Pb4SSe2Te (space group C2/m, #12) by PBEsol → lowest zone-center optical phonon frequency (negative if imaginary) 33.13 1/cm
Au7Cu2 (space group P-62m), (10-10) surface, 20.0 Å film by PBEsol → work function 5.17 eV
MgIn2Ga (space group F222, #22) by MACE-MPA-0 (machine-learned potential) → volume 23.3 A^3/atom
Au2Sb (space group P6_3/mmc, #194), (11-20) slab, 8.3 Å film by MS-PBEl → work function 4.63 eV
Al2AsSb (space group Pmc2_1, #26), (010) slab, 21.7 Å film by HSE06 → calculated minimum direct energy gap 1.309 eV
Al2NP (space group Pmc21), (110) surface, 15.1 Å film by PBEsol → surface formation energy 0.92 J/m^2
Cr2AlC (space group R3m, #160), (11-20) slab, 4.2 Å film by PBEsol → net magnetic moment μ 0.34 Bohr magnetons per atom
CuO (space group I4/m), Ag substituting for Cu, 1 in 16 by HSE06 → average DOS within approximately ±0.4 eV of the Fermi level 0.325 states/eV per atom
PtPd3Te5Se3 (space group P1, #1) by r²SCAN+D3(BJ) → ρ 8.477 g/cm³, ⟨d_NN⟩ 2.612 Å, lattice parameter along the a axis 6.413 Å, b lattice parameter 6.414 Å, c 7.875 Å, mean separation ⟨d⟩ between tellurium and its 3 closest neighbors 2.674 Å
Pb8S5Se3 (space group Pmm2, #25), neutral H interstitial, 32-atom cell, from the pure elements by PBEsol → defect formation energy 1.02 eV
W2Mo3 (space group I4/mmm, #139), (110) slab, 8.9 Å film by PBEsol → average DOS within approximately ±0.2 eV of the Fermi level 0.817 states/eV per atom
NdRu2Si2 (space group I4/mmm, #139), La dopant on a Nd site, 1 in 5 by PBEsol → average DOS within approximately ±0.4 eV of the Fermi level 1.317 states/eV per atom, spin polarisation near the Fermi level 62.03 %, net μ_spin per cell 12.86 μB, largest local spin magnetic moment μ_spin 2.962 μB
monoclinic InNbO4, Cd dopant on a Nb site, 1 in 4 by mBEEF → net μ_spin per cell 3 μB, largest local spin magnetic moment μ_spin 0.704 μB
MnTeMoO6 (space group P21212), sheet, 1 layer by rVV10 (remark: not the ground state) → cleavage energy E_cl 0.57 J/m^2
kesterite Cu2ZnSnSe4 (space group I-4), Au substituting for Cu (site 1 of 2), 1 in 10 by r²SCAN+D3(BJ)-ATM → calculated E_gap (HOMO-LUMO) 0.038 eV
Be2AlGaSi2N6 (space group P1, #1) by r2SCAN → formation energy -1.31 eV per atom
ZnGaNO (space group Pmc21), (010) surface, 16.7 Å film by LAK → E_vac − E_CBM 4.39 eV
Li2MnBr4 (space group Cmmm), Cd substituting for Li, 1 in 8 by LDA (remark: doubtful) → net μ_spin per cell 19.1 μB
MnAlTe4 (space group P2/m) by rev-vdW-DF2 → formation energy -0.24 eV per atom
ZnAl (space group P4/mmm), (110) surface, 11.9 Å film by LDA → average DOS within approximately ±0.2 eV of the Fermi level 0.380 states/eV per atom
TiAl2 (space group I41/amd), W substituting for Al (next to 8 Al and 4 Ti), 1 in 16 by HSE06 (remark: doubtful: it includes the strain energy of another functional's geometry) → ΔE_sub 1.04 eV
Y3Zn (space group P4/mmm, #123), Ga dopant on a Zn site, 1 in 8 by SevenNet-0 (machine-learned potential) → ΔE_sub -0.56 eV
Ta3MoRh2Co2 (space group Fmm2, #42) by GAM → formation energy -0.10 eV per atom
La6In2N (space group Fm-3m), (111) surface, 5.8 Å film by r2SCAN → work function 2.89 eV
In3AlP4 (space group I-42m, #121), neutral Al vacancy defect, 32-atom cell, from the pure elements by MACE-MPA-0 (machine-learned potential) → defect formation energy 3.73 eV
Cu3In (space group I4/mmm, #139) by SOGGA → average DOS within approximately ±0.4 eV of the Fermi level 0.283 states/eV per atom
WPd4Au (space group Pmmm, #47), (110) slab, 9.1 Å film by r²SCAN+D3(BJ)-ATM+SOC (remark: doubtful: it includes the strain energy of another functional's geometry) → surface formation energy 1.86 J/m^2
Ti2GaN (space group P63/mmc), (10-10) surface, 7.7 Å film by HSE06 → average DOS within approximately ±0.2 eV of the Fermi level 0.523 states/eV per atom
ZrSn4S2Se8 (space group Cm, #8) by HSE06+D3(BJ) → calculated band gap E_g 0.83 eV
Fe5Pt4Ni4 (space group P-1, #2), Ga dopant on a Fe site (next to 4 Fe, 3 Ni and 5 Pt), 1 in 10 by PET-OMat-S (machine-learned potential) → ΔE_sub -0.66 eV
Zr4Cu6AlGa (space group Fmm2) by r2SCAN → formation energy -0.27 eV per atom
Na4In4AsP3 (space group P1, #1) by PBEsol → volume 25.2 A^3/atom